Q: What does DD-PBE0 on HSE06 geometries give for an O interstitial in bixbyite O3Y2 (charge +1, spin 1/2, about C1 symmetry, nucleus: Y with 7 O at 2.18 to 2.33 Å, 2.31 Å from the atom with the most spin) (remark: the isotropic part lacks core polarization)?
A: The ⁸⁹Y Fermi contact coupling a_iso is 2.31 MHz and the ⁸⁹Y uniaxial hyperfine constant (A∥ − a_iso)/2 is 0.10 MHz.